Q: What does r²SCAN+rVV10 give for Mg2PdGa3 [Pmm2, orthorhombic]?
A: The volume is 17.1 Å³ per atom.

Task: estimate the rMS-RPBEl result for NbGaF6 [P312, trigonal] ((0001) plane strained biaxially by +1.6%).
Answer: volume 21.6 Å³ per atom

Q: What does DFT-PBEsol give for MgBeZn2Te4 [R3m, rhombohedral] ((10-10) plane strained biaxially by -2.4%)?
A: The volume is 26.9 Å³ per atom.

Q: What does GFN1-xTB (tight binding) give for In6As5N [P31m, trigonal] ((10-10) plane strained biaxially by -0.5%)?
A: The volume is 25.4 Å³ per atom.

Task: estimate the PET-OMAD-S (machine-learned potential) result for In3NSb2 [I-4m2].
Answer: volume 26.9 Å³ per atom

Q: What does DFT-PBEsol give for W6PtAg [Pm-3]?
A: The volume is 15.6 Å³ per atom.

Q: What does DFT-r2SCAN give for In4BAs2PSb2 [Cm] (-1.6% biaxial strain in the (001) plane)?
A: The volume is 26.3 Å³ per atom.

Task: estimate the DFT-HSE06 result for Ta2ZnC [R3m].
Answer: volume 14.3 Å³ per atom